{"formula": "Mg2MnTi2S6", "sg": "C2/m", "xc": "DFT (r2SCAN)", "universal anisotropic index": 0.09}
{"formula": "Ba4RhPd", "sg": "C2/c", "xc": "r2SCAN+rVV10", "distance to the convex hull [meV per atom]": 32, "cohesive energy [eV per atom]": 3.48, "electronic DOS g(EF) [per eV per atom]": 0.49, "bare Sommerfeld coefficient [mJ/(mol K²)]": 6.90, "ρ [g cm⁻³]": 5.00}
{"formula": "YbSeO4", "sg": "Cmcm", "xc": "DFT (r2SCAN)", "number of 4f electrons per ytterbium atom in filled states": 13.8}
{"formula": "K6Co3Cl14", "sg": "P1", "xc": "r2SCAN+U+rVV10", "distance to the convex hull [meV per atom]": 45, "ρ [g cm⁻³]": 2.41}
{"formula": "Mn3NiIr12", "sg": "P4/mmm", "xc": "r2SCAN+SOC", "local orbital moment on Ni for spin quantisation along the c axis [Bohr magnetons]": -0.020, "orbital magnetic moment of nickel with spins along [110] [Bohr magnetons]": -0.017}
{"formula": "Rb2AgAuCl6", "sg": "I4/mmm", "xc": "r2SCAN+rVV10 shifted to the HSE06 gap", "index of refraction at 589 nm": 1.49}
{"formula": "AgCuCoF6", "sg": "P-31c", "xc": "r2SCAN+U", "distance to the convex hull [meV per atom]": 18, "ρ [g cm⁻³]": 4.91}
{"formula": "YPtGe2", "sg": "Immm", "case": "electrons", "xc": "HSE06+SOC", "S (900 K, doping 1e+21 cm⁻³) [μV/K]": 9}
{"formula": "Aurivillius-phase Bi2W2O9", "sg": "Pbcn", "case": "interstitial bismuth, defect formation energy minimized over growth conditions", "xc": "r2SCAN with HSE06 band edges", "defect formation energy at mid-gap [eV]": -0.97}
{"formula": "BaSr2CoO5", "sg": "I4/mcm", "xc": "r2SCAN+SOC", "local orbital moment on Co for spin quantisation along the c axis [Bohr magnetons]": 0.043, "orbital moment per Co atom (M ∥ a) [Bohr magnetons]": 0.038}
{"formula": "Ba2SrWO6", "sg": "R-3", "case": "substitutional niobium impurity at the tungsten site, defect formation energy minimized over growth conditions", "xc": "r2SCAN with HSE06 band edges", "remark": "further charges may be stable", "defect formation energy at mid-gap [eV]": -0.04}
{"formula": "K3Hg2Cl2F5", "sg": "I4/mmm", "xc": "DFT (r2SCAN)", "Hg-site Vzz [×10²¹ V/m²]": -11.0, "EFG asymmetry (Hg)": 0.00, "Hg quadrupolar coupling magnitude [MHz]": 103, "highest nuclear quadrupole resonance frequency of mercury [MHz]": 51.5}